Calculations on germanium in place of an titanium atom in amorphous Ti42Si8N50 (mean of the per-site values) with PBEsol on r2SCAN geometries (remark: not checked against measurements; a learned potential made the glass; some hops don't start from their lowest state; sites were chosen for an easy hop of the host's atom) yield a binding energy to a neighboring Ti vacancy (positive = attractive) of 0.41 eV.
Calculations on tantalum in place of an titanium atom in amorphous Ti35Al15N50 (mean of the per-site values) with RPBE on r2SCAN geometries (remark: not checked against measurements; a learned potential made the glass; some hops don't start from their lowest state; sites were chosen for an easy hop of the host's atom) yield a binding energy to a neighboring Ti vacancy (positive = attractive) of 0.10 eV.